First-principles data

* Ge2Mg5Sr (Immm, #71), (103) slab: r²SCAN work function 3.89 eV
* BaS3 (P-42_1m, #113), (101) slab: r2SCAN+rVV10 surface energy 0.51 J/m2